DFT results

TiPN3 (C2/c, monoclinic), NM calculation by r²SCAN -> average volume per atom 10.5 Å^3/atom
V5Te8 (C2/m, monoclinic) by r2SCAN+rVV10 -> maximum atomic magnetic moment μ_max 1.97 μB, μ_0M_s 0.33 T, Fermi-level spin polarization magnitude 80 %, energy by which FM order is favored over the best competing order 16 meV per magnetic atom
pyrochlore La2Hf2O7 (Fd-3m) by HSE -> computed Eg (direct) 5.95 eV, mass density 7.95 g/cm3, energy above the lowest-energy combination of other phases -66 meV atom⁻¹ [measured: density = 7.84 g/cm³ (pyrochlore)]
GeAs2Te4 (R-3m, rhombohedral) by r²SCAN -> mass density 6.02 g/cm3, atomisation energy per atom 2.65 eV atom⁻¹ [measured: density = 6.26 g/cm³ (trigonal, X-ray density)]
Ni2BiS (Pmma, orthorhombic) by r²SCAN -> computed bandgap energy 0.00 eV
CuZn2V2O8 (P-1) by r2SCAN+U+rVV10 -> shear elastic modulus 35.3 GPa, Young modulus 93.1 GPa
NaMoO3F (P21/m, monoclinic) by r²SCAN -> E_f -2.39 eV atom⁻¹
pyrite-type NiS2 (Pa-3) by r²SCAN -> computed bandgap energy 0.55 eV [measured: band gap = 0.27 eV]
BaTe2O6 (Cmcm) by r²SCAN -> average volume per atom 14.7 Å^3/atom
(114)-oriented MnNi3 surface (I4/mmm, tetragonal) by r²SCAN -> surface formation energy 2.12 J m-2
NpPuB4 (P6/mmm) by r²SCAN -> mass density 12.58 g/cm3, energy above the lowest-energy combination of other phases 13 meV atom⁻¹, atomisation energy per atom 5.91 eV atom⁻¹, electronic DOS g(EF) 0.52 per eV per atom
Ca2Cu2O5 (Pna21) by r2SCAN+U+rVV10 -> computed Eg (direct) 1.47 eV
Rb2Pb2S3 (I213, cubic) by G₀W₀@HSE06 -> lowest direct QP gap from one-shot GW starting from HSE06 2.94 eV, difference between the lowest direct and fundamental band gaps (E_dir − Eg) from G₀W₀ on top of HSE06 0.11 eV
La2CoSi (P21/m), double counting: fixed, bands: r2scan, kelvin: 600 by r2SCAN+DMFT at 600 K with a fixed double counting, paramagnetic -> paramagnetic DMFT band gap 0.0 eV, DMFT mass enhancement 1.11, electronic specific heat coefficient γ per formula unit from dynamical mean-field theory 11.1 mJ/(mol K²), maximum persistent local magnetic moment along one axis in the paramagnetic state (DMFT) 0.15 μB, largest unscreened (instantaneous) local moment along one axis within DMFT 1.40 μB
ScV2O6 (Cm, monoclinic) by r2SCAN+U+rVV10 (remark: the magnetic order is undecided) -> net spin moment 0.11 μ_B/atom
(20-1)-oriented PbI2Cl2 surface (C2/c, monoclinic) by r2SCAN+rVV10 (remark: perhaps lowered by a distortion) -> surface formation energy 0.14 J m-2
(102)-oriented TiCrMn surface (Amm2, orthorhombic) by r²SCAN -> surface formation energy 2.53 J m-2
TlCu2Se2S (Cmc21) by r²SCAN -> mass density 6.41 g/cm3, energy above the lowest-energy combination of other phases 18 meV atom⁻¹, atomisation energy per atom 3.26 eV atom⁻¹, electronic DOS g(EF) 0.44 per eV per atom
Sr2Bi2Se5 (P-3m1, trigonal) by AFQMC on cohesion (against r2SCAN) -> cohesive energy correction ΔE_coh from AFQMC 0.05 eV atom⁻¹
Th3SiBi2 (P-3m1) by GGA-PBEsol -> average volume per atom 30.8 Å^3/atom
LaMoO3 (Pnma) by r2SCAN+U -> E_f -2.96 eV atom⁻¹
ZrSnO4 (Cmmm, orthorhombic) by AFQMC on cohesion (with the RPA's size correction) -> AFQMC cohesive energy 6.261 eV atom⁻¹, proportion of the cohesion energy arising from correlation effects 37 %
B2 CoAl (Pm-3m, cubic) by r²SCAN -> K0 177 GPa [measured: bulk modulus = 162 GPa (CsCl type)]
SrPd5 (P6/mmm) by r2SCAN+rVV10 -> shear elastic modulus 53 GPa, Young modulus 140 GPa